Computed values

| crystal | space group | theory | absorption cross section per unit volume of a small sphere in water from 400 to 700 nm [μm²/μm³] | absorption cross section per unit volume of a small sphere in water from 700 to 1350 nm [μm²/μm³] |
|---|---|---|---|---|
| CuPdP | F-43m, No. 216 | r2SCAN | 40 | 1.3 |
| In2MgCa3 | P4/mmm, No. 123 | r2SCAN | 27 | 6.6 |
| Pd2IrLa4 | C2/m, No. 12 | r2SCAN | 17 | 6.5 |
| Sn3Ga2In | Pn-3m, No. 224 | r2SCAN | 9.7 | 1.9 |
| Pd6Ba3Sb2As | P-3m1, No. 164 | r2SCAN+rVV10 | 18 | 7.1 |
| RhGe4P4 | P1, No. 1 | r2SCAN | 5.7 | 6.7 |
| NiTiHf | Cmcm, No. 63 | r2SCAN | 15 | 4.0 |
| Ca2Y | P-3m1 | r2SCAN | 50 | 7.6 |
| Zn4Mg2La | I4/mmm, No. 139 | r2SCAN | 11 | 3.1 |
| La2Ni3Si2 | P21/c | r2SCAN | 18 | 5.5 |
| Ti2PS2 | R-3m, No. 166 | r2SCAN+rVV10 | 13 | 8.1 |
| TiIr4Zn2Ge | P4/mmm | r2SCAN | 8.1 | 5.2 |
| Ga2Y4C | I4/mmm, No. 139 | r2SCAN | 14 | 3.5 |
| RhPt3Sb4 | P2/m | r2SCAN | 22 | 4.1 |
| Fe2Ca2O7 | Fd-3m, No. 227 | r2SCAN+U | 19 | 6.9 |
| LaCu4Ga | Cmmm | r2SCAN | 25 | 3.7 |
| IrRhRuW | Pmmm, No. 47 | r2SCAN | 6.5 | 2.2 |
| Al4AuPt3Sr2 | P-4m2, No. 115 | r2SCAN | 31 | 4.0 |
| Ga6PtY | P4/mmm, No. 123 | r2SCAN | 12 | 4.3 |
| BiGaPd4 | Pmna, No. 53 | r2SCAN | 18 | 4.8 |
| ZnNi6Cr | P4/mmm, No. 123 | r2SCAN | 11 | 2.6 |
| Co3La2 | Cmce, No. 64 | r2SCAN | 12 | 4.1 |
| Mg2TaAlB8 | P6/mmm | r2SCAN | 21 | 7.5 |
| GaWHf | Pmmn, No. 59 | r2SCAN | 12 | 5.6 |
| Ru2YB2 | Fddd, No. 70 | r2SCAN | 14 | 4.6 |
| Ga3Ir2Sr3 | Cmcm, No. 63 | r2SCAN | 20 | 7.6 |
| AlRh4Ti2Y | R-3m, No. 166 | r2SCAN | 13 | 4.9 |
| Ir2TiY | Fm-3m, No. 225 | r2SCAN | 15 | 4.8 |
| Ga5Zn12Y2 | R-3m, No. 166 | r2SCAN | 7.8 | 2.8 |
| IrRhZr | P63/mmc, No. 194 | r2SCAN | 9.2 | 4.7 |
| MgCa2Sr3 | Cmmm, No. 65 | r2SCAN | 64 | 6.9 |
| AuMg3Ba | Pm-3m, No. 221 | r2SCAN | 18 | 5.4 |